Simulation summary

Calculations on a Sn substitutional on Mg (SnMg) (next to 3 Mg, 1 Pd and 3 Rh) in Mg$_{6}$Rh$_{2}$Pd (space group P$\bar{3}$m1, trigonal) (1 in 24) with r2SCAN+D3(BJ) yield an average DOS within approximately ±0.4 eV of the Fermi level of 0.324 states/eV per atom.

With DFT-r2SCAN, we obtain for Y$_{6}$NiGe$_{2}$ (space group P$\bar{6}$2m, hexagonal) a C$_{33}$ of 81.82 GPa, a C$_{44}$ of 43.66 GPa, a Poisson's ratio ν$_{H}$ in the Hill approximation of 0.327, a longitudinal wave speed c$_{L}$ in a polycrystal of 4.227 km s⁻¹, a v$_{t}$ (polycrystal) of 2.143 km s⁻¹ and a Debye temperature from elastic wave velocities of 244.2 K.

With DFT (LDA), we obtain for 1T-PtS$_{2}$ a theoretical widest gap in the density of states around E$_{F}$ of 0.565 eV and a theoretical electronic gap between occupied and empty levels of 0.565 eV. Experimentally, PtS2 (P-3m1) has a band gap of 0.95 eV (layer-type structure).

With DFT-r2SCAN, we obtain for Nb$_{3}$Ta$_{2}$N$_{5}$ (space group Cm, monoclinic) a mean Ta–neighbor distance (6 nearest neighbors) of 2.226 Å.